Simulation summary

Crystal	Symmetry	System	Theory	Remark	Ionization potential (IP) [eV]	experimental value
NiS2	-	sheet	DFT (LDA)	-	5.54	-
HfPbO3	P21/m	(010) slab, 10.3 Å thick layer	DFT-HSE06	-	5.67	-
AlIn2As2Sb	I-4m2	(100) slab, 8.6 Å thick layer	DFT-r2SCAN	-	4.89	-
Be2CaN2	I4/mcm	(100) slab, 11.1 Å thick layer	DFT-PBEsol	-	5.30	-
GaSc5N6	C2/m	(010) slab, 4.7 Å thick layer	DFT-HSE06	-	3.41	-
CdTe	Pnma	(100) surface, 14.1 Å film	DFT-PBEsol	-	5.44	CdTe (phase not stated): ionisation energy = 5.78 eV (p-type, quoted as hole affinity)
KHO	P21/c	(010) surface, 5.9 Å film	optB88-vdW	-	3.76	-
BeSrSbH	P3m1	(11-20) slab, 8.4 Å thick layer	r2SCAN+D3(BJ)-ATM	-	4.46	-
ScCsGeBr6	P312	(11-20) slab, 3.5 Å thick layer	SG4	-	6.23	-
Pb2SrTe3	P-3m1	(11-20) slab, 4.6 Å thick layer	DFT-HSE06	-	5.24	-
CuAsTe3	Cmc21	(110) surface, 12.4 Å film	DFT-r2SCAN	-	4.50	-
CaSr2I6	-	selenium substitutional on iodine (Se_I) (next to 2 Ca and 1 Sr) in a sheet, 1 of 18 replaced	HSEsol	-	7.05	-
TlCsO2	R-3m	(11-20) slab, 5.3 Å thick layer	DFT-r2SCAN	-	4.30	-
Mg2Cd2STe3	Cm	(010) surface, 8.9 Å film	DFT-r2SCAN	-	5.94	-
Cd4MgS5	I-4m2	(100) slab, 8.2 Å thick layer	mBEEF	-	6.50	-
Mo4S5Se2Te	-	sheet	SOGGA	doubtful	5.29	-
SnPb3Se4	I4/mmm	(100) slab, 6.1 Å thick layer	DFT-HSE06	-	4.54	-
Ga2AsSb	Pmn21	(100) slab, 10.4 Å thick layer	HISS	-	5.33	-
Ta2Ca2O7	C2/m	(110) slab, 16.3 Å thick layer	DFT-r2SCAN	-	6.85	-
AlAgSe2	P3m1	(11-20) slab, 7.4 Å thick layer	optB88-vdW	-	6.00	-
Bi2Sb2S3Te3	Pm	sheet, N = 2 layers	r2SCAN+D3(BJ)+SOC	-	5.21	-
Sr2SiO4	P21/m	(110) surface, 7.7 Å film	HISS	-	5.28	-
AuSbS2	P-1	(100) slab, 10.7 Å thick layer	DFT-r2SCAN	-	5.89	-
MoWSSe3	-	neutral missing selenium atom (v_Se) (site 2 of 3) in a sheet, 36-site supercell	DFT-PBEsol	doubtful	5.53	-
HgFr2F2Cl2	I4/mmm	(001) slab, 8.0 Å thick layer	r2SCAN+D3(BJ)-ATM	-	5.85	-
ZnRe2O8	P-3m1	sheet, 2 layers	HSE03	-	9.84	-
Zn3CdSe2Te2	P3m1	(11-20) slab, 8.4 Å thick layer	HISS	-	6.26	-
PaCl4	I41/amd	(001) slab, 13.1 Å thick layer	DFT-HSE06	-	6.02	-
GaAl2P3	C2221	(110) surface, 10.4 Å film	DFT-PBEsol	-	5.54	-
InScYN3	Pmmn	(010) slab, 9.4 Å thick layer	DFT (LDA)	-	4.24	-
AuSr2N	R3m	(11-20) slab, 7.6 Å thick layer	vdW-DF3-opt2	-	2.40	-
RhInF6	C2/m	sheet, N = 2 layers	r2SCAN-L	-	7.25	-